B3N2P (I-4m2), (100) surface, 4.2 Å film by DFT-PBEsol -> surface energy σ 1.78 J/m²